Calculations on Ag<sub>3</sub>In [P6<sub>3</sub>/mmc] with WC yield a density of states within about 0.2 eV of the Fermi energy of 0.309 states/eV per atom. Calculations on Mg<sub>3</sub>Sr<sub>4</sub>Zn<sub>2</sub> [C2/m] with r2SCAN yield a density of states within about 0.2 eV of the Fermi energy of 0.757 states/eV per atom. With r2SCAN, we obtain for the (100) surface of Au5Ag4 [I4/mmm] (4.3 Å film) (remark: doubtful) a density of states within about 0.2 eV of the Fermi energy of 0.223 states/eV per atom. With r2SCAN, we obtain for a (001) surface slab of AuCuIn (~14 Å thick, indexed on the ordered crystal's axes, outermost In replaced by Al) (remark: doubtful) a density of states within about 0.2 eV of the Fermi energy of 0.325 states/eV per atom. Calculations on a (10-10)-oriented Al<sub>3</sub>Pd<sub>2</sub>Sc<sub>3</sub>Si surface [P-62m] (film 18.4 angstroms in thickness) with r2SCAN yield a density of states within about 0.2 eV of the Fermi energy of 0.441 states/eV per atom. Calculations on Ag<sub>2</sub>Cu<sub>2</sub>In [R-3m] with PBEsol yield a density of states within about 0.2 eV of the Fermi energy of 0.285 states/eV per atom. Calculations on a (110)-oriented NbRuTa<sub>2</sub> surface [Fm-3m] (film 6.8 angstroms in thickness) with r2SCAN+SOC yield a density of states within about 0.2 eV of the Fermi energy of 0.976 states/eV per atom. With HLE17, we obtain for AsAuSr [I4<sub>1</sub>md] a density of states within about 0.2 eV of the Fermi energy of 0.059 states/eV per atom. Calculations on a (110)-oriented AuMg<sub>2</sub>Rh surface [P4/mmm] (film 9.1 angstroms in thickness) with PBEsol yield a density of states within about 0.2 eV of the Fermi energy of 0.407 states/eV per atom. Calculations on Ga<sub>2</sub>LaPd<sub>2</sub> [P4/nmm] with OFR2 yield a density of states within about 0.2 eV of the Fermi energy of 0.709 states/eV per atom. With LDA, we obtain for a (100)-oriented Ag<sub>8</sub>Pd<sub>3</sub> surface [C2/m] (film 8.6 angstroms in thickness) a density of states within about 0.2 eV of the Fermi energy of 0.270 states/eV per atom. Calculations on Sr4IrAu [P4/mmm] with optPBE-vdW yield a density of states within about 0.2 eV of the Fermi energy of 0.225 states/eV per atom.